## ordered Cs$_{1.5}$K$_{0.5}$In$_{3}$ (I$\bar{4}$m2, no. 119)
r²SCAN results
remark: doubtful: it includes the strain energy of another functional's geometry
alloy formation enthalpy from the I4/mmm parent compounds Cs$_{2}$In$_{3}$ and K$_{2}$In$_{3}$: 4.331 meV atom⁻¹

## ordered Cs$_{0.5}$K$_{1.5}$In$_{3}$ (I4mm, no. 107)
r2SCANh+SOC results
remark: doubtful: it includes the strain energy of another functional's geometry
alloy formation enthalpy from the I4/mmm parent compounds Cs$_{2}$In$_{3}$ and K$_{2}$In$_{3}$: 2.151 meV atom⁻¹